First-principles data

Within DFT (LDA), KO3Cl phase II (space group R3m) is found to have a direction-averaged hole mass mh (harmonic mean) of 1.813 mₑ.

Within DFT (PBEsol), CdYRbAs2 (space group Cmc21) is found to have a direction-averaged hole mass mh (harmonic mean) of 0.415 mₑ.

Within DFT (PBEsol), lithium bismuthate (space group R-3) is found to have a direction-averaged hole mass mh (harmonic mean) of 2.832 mₑ.

TiHfS4 (space group Pc) was studied in DFT (PBE), where its direction-averaged hole mass mh (harmonic mean) equals 0.363 mₑ.

Within GLLB-SC, a freestanding sheet of alpha-platinum dioxide (space group P-3m1) (4L) is found to have a direction-averaged hole mass mh (harmonic mean) of 1.884 mₑ.

Within DFT (r2SCAN), Si3As3N (space group P63/m) is found to have a direction-averaged hole mass mh (harmonic mean) of 0.351 mₑ.

Zn3CdMg2S3Se3 (space group P31m) was studied in DFT (PBE), where its direction-averaged hole mass mh (harmonic mean) equals 0.459 mₑ, its shear modulus (VRH average) equals 21.23 GPa, its Young's modulus (Voigt–Reuss–Hill average) equals 56.24 GPa, its highest phonon frequency at q = 0 for the cell used in the calculation equals 332.8 cm-1 and its alloy formation enthalpy from the P3m1 parent compounds MgZnSSe and CdZnSSe equals -1.041 meV/atom.

Within DFT (PBEsol), Cd7ZnS4Se3Te (space group Pm) is found to have a direction-averaged hole mass mh (harmonic mean) of 0.216 mₑ.

Within r2SCAN+rVV10, a freestanding sheet of indium monotelluride (space group P63/mmc) (layer number N = 1) is found to have a direction-averaged hole mass mh (harmonic mean) of 3.555 mₑ.

SnSiO4 (space group C2221) was studied in DFT (PBE), where its direction-averaged hole mass mh (harmonic mean) equals 4.082 mₑ.

stannite Cu2ZnGeS4 (space group I-42m) was studied in DFT (PBE), where its direction-averaged hole mass mh (harmonic mean) equals 0.283 mₑ.

Within DFT (PBE), GaBAl10N12 (space group P1) is found to have a direction-averaged hole mass mh (harmonic mean) of 0.711 mₑ and an alloy formation enthalpy from the Cm parent compounds GaAl5N6 and BAl5N6 of 12.30 meV/atom.

A freestanding sheet of 2H-tungsten ditelluride (3L) was studied in DFT (LDA) (remark: doubtful), where its direction-averaged hole mass mh (harmonic mean) equals 0.401 mₑ.

A sheet of MoSeTe (space group P-3m1) (1 layer) was studied in rev-vdW-DF2, where its direction-averaged hole mass mh (harmonic mean) equals 0.852 mₑ.

Within DFT (LDA), Na4SeSO8 (space group F222) (remark: doubtful) is found to have a direction-averaged hole mass mh (harmonic mean) of 3.967 mₑ.

Within DFT (PBE), Ga2InScO6 (space group R3) (remark: doubtful) is found to have a direction-averaged hole mass mh (harmonic mean) of 2.027 mₑ.